First-principles data

When neutral interstitial K in vacancy-ordered double perovskite RuK2Br6 (36-atom cell) is calculated with HSE06 hybrid DFT, the net spin magnetic moment per cell is 7 μB and the maximum local spin moment is 1.581 μB. When a Co-for-Os substitution in alpha-osmium tetraphosphide (P21/c) (1 in 6) is calculated with HSE06 hybrid DFT (remark: doubtful), the net spin magnetic moment per cell is 0.000 μB and the maximum local spin moment is 0.010 μB. When neutral interstitial Ti in Ti3SiO8 (Cm) (36-atom cell) is calculated with EV93, the net spin magnetic moment per cell is 2.002 μB and the maximum local spin moment is 1.027 μB. We ran DFT (PBEsol) on O substituting for F in RbScHgF6 (P312) (16.7% O) and found that its net spin magnetic moment per cell is 1 μB and its maximum local spin moment is 0.795 μB. We ran DFT-LDA on an Ir-for-Bi substitution (6-fold site) in BiO2 (bismuth dioxide) (P-1) (1 in 12) and found that its net spin magnetic moment per cell is 1.981 μB and its maximum local spin moment is 0.939 μB. When a Cd-for-Al substitution in AlInTe3 (Cc) (1 in 6) is calculated with DFT-LDA (remark: doubtful), the net spin magnetic moment per cell is 0.012 μB and the maximum local spin moment is 0.003 μB. We ran PBEsol+U on a N-for-O substitution (site 2 of 3) in Cd2UO5 (C2/c) (1 in 20) and found that its net spin magnetic moment per cell is 1 μB and its maximum local spin moment is 0.569 μB. When a Na-for-Ge substitution in GeS2 (germanium disulfide) (I-42d) (1 in 10) is calculated with DFT-LDA, the net spin magnetic moment per cell is 0.999 μB and the maximum local spin moment is 0.290 μB. We ran OFR2 on Au2Ti (I4/mmm) and found that its net spin magnetic moment per cell is 4.36 μB and its maximum local spin moment is 0.392 μB. When neutral Na on the Tl site in TlLiNa2Cl6 (R3) (40-atom cell) is calculated with r2SCAN+D3(BJ)-ATM, the net spin magnetic moment per cell is 2 μB and the maximum local spin moment is 0.460 μB. When a Mg-for-Si substitution in zircon-type ZrSiO4 (1 in 6) is calculated with mBEEF, the net spin magnetic moment per cell is 1.999 μB and the maximum local spin moment is 0.319 μB. We ran DFT-LDA on F substituting for O (site 1 of 3) in Sr2GeO4 (Ama2) (1 in 24) and found that its net spin magnetic moment per cell is 1 μB and its maximum local spin moment is 0.367 μB. When a Zr-for-Y substitution in YSeF (yttrium fluoroselenide) (P-6m2) (1 in 8) is calculated with DFT (PBEsol) (remark: doubtful), the net spin magnetic moment per cell is 0.332 μB and the maximum local spin moment is 0.112 μB. When a neutral Cu interstitial in Mg2KCsSb2 (P4mm) (24-atom cell) is calculated with DFT (PBEsol) (remark: doubtful), the net spin magnetic moment per cell is 0.406 μB and the maximum local spin moment is 0.041 μB. We ran r2SCAN meta-GGA on a Sb-for-Si substitution in high-pressure clinoenstatite (magnesium metasilicate) (C2/c) (25% Sb) and found that its net spin magnetic moment per cell is 1 μB and its maximum local spin moment is 0.198 μB. When a Re-for-In substitution in hexagonal GaInO3 (P63/mmc) (1 in 8) is calculated with r2SCAN meta-GGA (remark: doubtful: the moment doesn't fit the electron count, so bands are partly filled on this k-mesh), the net spin magnetic moment per cell is 2.938 μB and the maximum local spin moment is 1.745 μB. We ran r2SCAN+rVV10 on a Se-for-Cl substitution in SnClI (Pnma) (1 in 8) and found that its net spin magnetic moment per cell is 0.998 μB and its maximum local spin moment is 0.213 μB. We ran DFT (PBEsol) on Cl substituting for S (site 1 of 3) in Li3PS4 (Pmn21) (1 in 16) and found that its net spin magnetic moment per cell is 1 μB and its maximum local spin moment is 0.250 μB. We ran r2SCAN meta-GGA on a neutral vacant Sn site in SnAgBaNaS4 (I-4) (32-atom cell) and found that its net spin magnetic moment per cell is 4 μB and its maximum local spin moment is 0.383 μB. When Bi substituting for Hf in tetragonal SrHfO3 (I4/mcm) (1 in 8) is calculated with r2SCAN+rVV10 (remark: doubtful: the moment doesn't fit the electron count, so bands are partly filled on this k-mesh), the net spin magnetic moment per cell is 0.778 μB and the maximum local spin moment is 0.143 μB. When a neutral vacant Cd site (5-fold site) in ZnCdGeO4 (Cm) (28-atom cell) is calculated with vdW-DF-C09, the net spin magnetic moment per cell is 2 μB and the maximum local spin moment is 0.425 μB. We ran r2SCAN+D3(BJ)-ATM on a neutral vacant Fr site in FrSbO3 (P-1) (30-atom cell) (remark: doubtful: it relaxed to a cell whose proportions differ from the given one's by over 8%) and found that its net spin magnetic moment per cell is 1 μB and its maximum local spin moment is 0.551 μB. When an Er-for-Ti substitution in TiGeO4 (P2/c) (1 in 4) is calculated with DFT (PBEsol), the net spin magnetic moment per cell is 4 μB and the maximum local spin moment is 3.089 μB. When a S-for-Cl substitution in ThSe2Cl2 (C2/m) (1 in 12) is calculated with r2SCAN+D3(BJ), the net spin magnetic moment per cell is 1 μB and the maximum local spin moment is 0.089 μB. When a Fe-for-Ru substitution in CoRu2 (P-3m1) (1 in 18) is calculated with DFT (PBEsol) (remark: doubtful), the net spin magnetic moment per cell is 7.852 μB. We ran HSE06 hybrid DFT on Pb substituting for Y in YVO3 (Pnma) (1 in 8) and found that its net spin magnetic moment per cell is 15 μB and its maximum local spin moment is 1.599 μB. We ran DFT (PBEsol) on Sn substituting for As in AgAl3As2Se2 (P-4m2) (1 in 8) (remark: doubtful) and found that its net spin magnetic moment per cell is 0.329 μB and its maximum local spin moment is 0.060 μB. When a neutral vacant F site in PbNaCsF6 (P312) (27-atom cell) is calculated with r2SCAN+rVV10, the net spin magnetic moment per cell is 1 μB and the maximum local spin moment is 0.161 μB. We ran r2SCAN meta-GGA on a Ru-for-Al substitution in AgAlTe2 (silver aluminum telluride) (I-42d) (1 in 10) and found that its net spin magnetic moment per cell is 1 μB and its maximum local spin moment is 0.807 μB. When Co2Ta (Fd-3m) is calculated with DFT (PBEsol) (remark: doubtful), the net spin magnetic moment per cell is 4.791 μB. We ran DFT (PBEsol) on a Hf-for-vanadium substitution in Ca3V2O8 (calcium orthovanadate) (C2/m) (1 in 8) and found that its net spin magnetic moment per cell is 1 μB and its maximum local spin moment is 0.363 μB. When a neutral In vacancy (site 2 of 2) in Sc2In3GaN6 (C2/m) (36-atom cell) is calculated with r2SCAN+rVV10, the net spin magnetic moment per cell is 2.988 μB and the maximum local spin moment is 0.305 μB.